DFT results

## aqueous [Fe(SO3)(H2O)5]⁺, octahedral, sextet, ligand bound by 1 O; ligand, in any protonation state: sulfite
B3LYP-D4/C-PCM with 12 explicit outer waters results
average distance between Fe and the ligand's coordinating O: 1.942 Å
average Fe–OH₂ bond length: 2.063 Å
number of hydrogen bonds donated to outer-sphere water molecules: 8
number of H-bonds accepted from outer-shell waters: 4

## [Fe(NO3)(H2O)5]2+ cation in aqueous media, pentagonal bipyramidal, sextet, ligand bound by 2 O; ligand, in any protonation state: nitrate
B3LYP-D4/C-PCM with 12 explicit outer waters results
average distance between Fe and the ligand's coordinating O: 2.298 Å
average Fe–OH₂ bond length: 2.056 Å
number of hydrogen bonds donated to outer-sphere water molecules: 10
number of H-bonds accepted from outer-shell waters: 1